First-principles data

cubic HfSr6O8 (No. 225); DFT-r2SCAN; shear modulus: 59.1 GPa; Young's modulus: 146 GPa; Poisson ratio: 0.24; density: 5.31 g/cm³; hydrostatic bulk modulus: 93.7 GPa; universal anisotropy index: 0.01
monoclinic PtNi2Fe6 (No. 12); DFT-r2SCAN; shear modulus: 54.9 GPa; Young's modulus: 150 GPa; Poisson ratio: 0.37; density: 9.88 g/cm³; hydrostatic bulk modulus: 190 GPa; universal anisotropy index: 7.8
hexagonal Ga3InTi5 (No. 193); DFT-r2SCAN; shear modulus: 56.9 GPa; Young's modulus: 147 GPa; Poisson ratio: 0.29; density: 6.27 g/cm³; hydrostatic bulk modulus: 119 GPa; universal anisotropy index: 0.57
monoclinic TiHfSc2P4 (No. 10); DFT-r2SCAN; shear modulus: 80.1 GPa; Young's modulus: 197 GPa; Poisson ratio: 0.23; density: 5.18 g/cm³; hydrostatic bulk modulus: 122 GPa; universal anisotropy index: 0.63